Crystal; Symmetry; Method; Main component Vzz of the iodine EFG tensor [10²¹ V/m²]; Field-gradient asymmetry (Vxx − Vyy)/Vzz at the I nucleus; Highest ¹²⁷I nuclear quadrupole resonance (NQR) frequency [MHz]
SiH2I2; Fmm2; r²SCAN+rVV10; 71.05; 0.13; 353.3
indium monoiodide; Cmcm; r²SCAN+rVV10; 1.42; 0.55; 6.70
SiIBr3; R3m; r²SCAN; 83.27; 0.00; 415.6
CsKI2F4; C2/m; r²SCAN+rVV10; 205.19; 0.01; 1024.0